Task: estimate the r2SCAN+rVV10 shifted to the HSE06 gap result for the cesium lanthanum silver sulfide CsLa2AgS4 [Cmcm].
Answer: refractive index for 589 nm light polarised parallel to the a-axis 2.49, RI at 589 nm (along b) 2.41 and refractive index n_c at 589 nm 2.50

Q: What does r2SCAN shifted to the HSE06 gap give for the copper gold gallium selenide CuAuGa2Se4 [I-4]?
A: The n(E ⊥ c) at 589 nm is 3.33 and the refractive index n_c at 589 nm is 3.23.

Task: estimate the r2SCAN+rVV10 shifted to the HSE06 gap result for Ba2ThBe2As4 [C2/m].
Answer: refractive index at 32° from [001] at a wavelength of 589 nm 3.57, principal refractive index at 589 nm (11° from a) 3.88 and RI at 589 nm (along b) 3.99

Task: estimate the r2SCAN+U shifted to the HSE06 gap result for Fe3O2F4 [C2].
Answer: refractive index at 23° from [001] at a wavelength of 589 nm 1.79, principal refractive index at 589 nm (47° from a) 1.99 and RI at 589 nm (along b) 2.15